Calculated properties

r2SCAN meta-GGA predicts that interstitial O next to a vacancy of Sc in Al2Sc (space group Fd-3m) (remark: not checked against measurements) has a formation energy relative to the most stable O site in the extreme Al-rich limit, where a native defect has zero formation energy of 0.61 eV, a formation energy relative to the most stable O site in the extreme Sc-rich limit, where a native defect has zero formation energy of 2.73 eV and a ΔEf relative to the most stable O site (midpoint chemical potentials) of 1.67 eV.
r2SCAN meta-GGA gives interstitial C paired with Cu substituting for Mo in Mo (space group Im-3m) (separated by 1.89 Å, 4 host atoms adjacent to both, 5 Mo around C, 108-site supercell) (remark: not checked against measurements; the interaction reaches far, so further shells and periodic images may matter) a binding energy of the complex (positive if association is favoured) of 0.811 eV.